DFT results

Sb dissolved in Si2 Ti1 (Fddd) (element-rich limits at μi = μi(pure element) or where a vacancy formation energy reaches zero, other compounds neglected) was studied in PBEsol on r2SCAN geometries (remark: the same calculation in r2SCAN missed its lab check), where its equilibrium activation energy Q for diffusion via Si vacancies in the Ti-rich limit, measured from its lowest-energy site equals 2.44 eV and its equilibrium activation energy for diffusion by the Si vacancy mechanism, relative to its most stable site (Si-rich limit) equals 3.45 eV.